| crystal | space group | case | method | remark | result | experiment |
|---|---|---|---|---|---|---|
| YZnSn | P63/mmc | -0.5% biaxial strain in the (0001) plane | MACE-MPA-0 (machine-learned potential) | - | E_strained − E_unstrained 0.321 meV atom⁻¹; half-trace of the in-plane stress tensor (compression negative) -0.449 GPa | - |
| C5H8N4O4 | No. 9 | - | rVV10 | without LO-TO splitting | ω_max(Γ) 3460 cm^-1 | - |
| Tl2NaSbO4 | No. 82 | - | GAM | - | direction-averaged hole mass mh (harmonic mean) 1.920 m_0 | - |
| SrBiFeNbO6 | No. 146 | - | PET-OMat-S (machine-learned potential) | doubtful: the cell is unstable against strain in DFT | elastic constant C44 38.96 GPa; Poisson's ratio (Voigt–Reuss–Hill average) 0.308; longitudinal wave speed cL in a polycrystal 4.524 km s⁻¹; vt (polycrystal) 2.384 km s⁻¹; Debye characteristic temperature from elastic data 329.9 K | - |
| MnBiO4 | I41/amd | spins up-down-up-down | r²SCAN | - | max. atomic spin moment ms 1.723 μ_B; energy relative to the ferromagnetically initialized state 3.544 meV per Mn atom | - |
| PtCo4Ni3 | Pmm2 | - | SevenNet-0 (machine-learned potential) | - | Hill-averaged shear modulus GH 76.33 GPa; isotropic Young's modulus in the Voigt–Reuss–Hill (VRH) scheme 205.2 GPa; Poisson's ratio (Voigt–Reuss–Hill average) 0.344; longitudinal wave speed cL in a polycrystal 5.432 km s⁻¹; vt (polycrystal) 2.650 km s⁻¹; Debye characteristic temperature from elastic data 391.6 K | - |
| InS | P63/mmc | at 2 GPa | HSE06+D3 | - | length of lattice vector a 3.826 Å; c 15.91 Å; volumetric mass density 4.836 g cm⁻³; average nearest-neighbor distance 2.496 Å; shortest bond length from S to its first coordination sphere 2.496 Å; longest center-to-vertex distance in the S coordination polyhedron 2.496 Å | InS (orthorhombic, Pnnm) at ambient pressure: density 5.2 g/cm³ (298 K) |
| Nb3Zn2 | No. 139 | - | PBEsol | - | cell volume per atom 16.3 Å³ per atom | - |
| C2H8ClN5O | No. 2 | -1.5% [001] uniaxial strain | r2SCAN+D4 | - | calculated min. direct gap 4.841 eV | - |
| NbPdSi | No. 62 | under biaxial strain of +2% in the (001) plane | LDA | - | average DOS within approximately ±0.4 eV of the Fermi level 0.571 states/eV per atom | - |
| ZnAl2GeO6 | No. 164 | - | HSE12s | - | calculated energy gap 0.92 eV | - |
| In5Ga2ScN8 | No. 156 | - | HSE06 | - | calculated energy gap 1.32 eV | - |
| YZnSn2 | No. 129 | +3.6% [100] uniaxial strain | PBEsol | - | cell volume per atom 22.7 Å³ per atom | - |
| HfZrSe2Te2 | No. 164 | under biaxial strain of -1% in the (0001) plane | N12 | - | average DOS within approximately ±0.4 eV of the Fermi level 0.270 states/eV per atom | - |
| C9H7N3OS | No. 2 | - | rVV10 | doubtful | average electron effective mass 6.45 m_0 | - |
| cesium metaarsenite (CsAsO2) | No. 152 | - | TPSS | - | cell volume per atom 23.4 Å³ per atom | - |
| RbZnCoH6 | P312 | - | LDA | - | bulk modulus K 46 GPa | - |
| FrNa2LiCu2P2 | C2/m | at 4 GPa | HSE06 | - | calculated energy gap 0.98 eV | - |
| LiHg2GaSe4 | I-4 | - | WC | - | lowest Γ-point phonon frequency excluding acoustic modes (imaginary reported as negative) 26.32 cm^-1 | - |
| RbAlSe2O8 | No. 164 | at a pressure of 12 GPa | B1WC | - | calculated energy gap 5.24 eV | - |
| TaAu3 | No. 187 | - | PET-OMat-S (machine-learned potential) | - | bulk modulus K 148 GPa | - |
| Ba8InN4 | No. 166 | - | PBEsol | - | cell volume per atom 34.2 Å³ per atom | - |
| OsIn2 | No. 70 | - | r²SCAN | - | Debye characteristic temperature from elastic data 268.0 K | - |
| TaNbPd4 | Cmmm | - | HSEsol | - | average DOS within approximately ±0.2 eV of the Fermi level 0.343 states/eV per atom | - |